DFT results

* crystalline ZnSe (F-43m) containing 6.25 Na_Zn impurities per hundred Zn sites (1.4×10²¹ cm⁻³), periodically repeated neutral dopants, lattice constants fixed at the undoped r2SCAN values, no SOC: r2SCAN (remark: not checked against measurements) Fermi level position below the valence band maximum 0.186 eV, depth of E_F below the CB edge 2.147 eV
* F-43m GaAs host with mercury incorporated at 3.12% of the gallium lattice positions (6.9×10²⁰ cm⁻³), periodically repeated neutral dopants, lattice constants fixed at the undoped r2SCAN values, no SOC: LAK on r2SCAN geometries (remark: not checked against measurements) Fermi level position below the valence band maximum 0.194 eV, depth of E_F below the CB edge 1.471 eV
* crystalline InAs (F-43m) containing 6.25 Sn_As impurities per hundred As sites (1.1×10²¹ cm⁻³), ordered neutral dopants, r2SCAN+rVV10 lattice parameters of the pristine host, spin-orbit coupling neglected: r2SCAN (remark: not checked against measurements) energy of the VBM above the Fermi level for the undoped host at the same hole concentration, assuming rigid bands 0.282 eV, rigid-band density of states at the Fermi level of the undoped host at the same hole concentration 6.3e+21 per eV per cm³
* 2H-WS2 (P63/mmc) with V on 3.12% of the W sites (5.7×10²⁰ cm⁻³), bulk layered crystal, periodic array of neutral dopants, at the undoped r2SCAN+rVV10 lattice, no spin-orbit coupling: r2SCAN on r2SCAN+rVV10 geometries (remark: not checked against measurements) Fermi level position below the valence band maximum 0.319 eV, depth of E_F below the CB edge 1.426 eV
* InAlP2 (space group P-4m2) in which Mg replaces 6.25% of the Al atoms (6.8×10²⁰ cm⁻³), ordered alloy phase, periodic dopants in the neutral charge state, undoped r2SCAN lattice vectors, spin-orbit effects omitted: r2SCAN (remark: not checked against measurements) energy of the VBM above the Fermi level for the undoped host at the same hole concentration, assuming rigid bands 0.213 eV, rigid-band density of states at the Fermi level of the undoped host at the same hole concentration 6.8e+21 per eV per cm³
* 2H-MoS2 (P63/mmc) with P on 1.56% of the S sites (5.8×10²⁰ cm⁻³), bulk layered crystal, periodic array of neutral dopants, at the undoped r2SCAN+rVV10 lattice, no spin-orbit coupling: HSE06 on r2SCAN+rVV10 geometries (remark: not checked against measurements) Fermi level position below the valence band maximum 0.313 eV, depth of E_F below the CB edge 1.693 eV
* GaP (F-43m) with Zn on 6.25% of the Ga sites (1.5×10²¹ cm⁻³), periodic array of neutral dopants, at the undoped r2SCAN lattice, no spin-orbit coupling: TASK on r2SCAN geometries (remark: not checked against measurements) Fermi energy measured down from the top of the valence band in the dopant-free host with as many holes and a uniform neutralizing background 0.353 eV
* AlSb (F-43m) with Mg on 6.25% of the Al sites (1.1×10²¹ cm⁻³), periodic array of neutral dopants, at the undoped r2SCAN+rVV10 lattice, no spin-orbit coupling: r2SCAN (remark: not checked against measurements) energy of the VBM above the Fermi level for the undoped host at the same hole concentration, assuming rigid bands 0.272 eV, rigid-band density of states at the Fermi level of the undoped host at the same hole concentration 6.2e+21 per eV per cm³
* C_P-doped InAlP2 (P-4m2) at 3.12% site fraction, 6.8×10²⁰ C/cm³, ordered alloy phase, periodic dopants in the neutral charge state, undoped r2SCAN lattice vectors, spin-orbit effects omitted: HSE06 on r2SCAN geometries (remark: not checked against measurements) Fermi level position below the valence band maximum 0.226 eV, depth of E_F below the CB edge 2.452 eV
* AlAs (F-43m) with Cd on 3.12% of the Al sites (6.8×10²⁰ cm⁻³), periodic array of neutral dopants, at the undoped r2SCAN lattice, no spin-orbit coupling: TASK on r2SCAN geometries (remark: not checked against measurements) Fermi level position below the valence band maximum 0.115 eV, depth of E_F below the CB edge 2.467 eV
* crystalline GaAs (F-43m) containing 6.25 Ca_Ga impurities per hundred Ga sites (1.4×10²¹ cm⁻³), periodically repeated neutral dopants, lattice constants fixed at the undoped r2SCAN values, no SOC: LAK on r2SCAN geometries (remark: not checked against measurements) Fermi energy measured down from the top of the valence band in the dopant-free host with as many holes and a uniform neutralizing background 0.340 eV
* crystalline AlAs (F-43m) containing 6.25 Si_As impurities per hundred As sites (1.4×10²¹ cm⁻³), periodically repeated neutral dopants, lattice constants fixed at the undoped r2SCAN values, no SOC: LAK on r2SCAN geometries (remark: not checked against measurements) Fermi level position below the valence band maximum 0.182 eV, depth of E_F below the CB edge 2.169 eV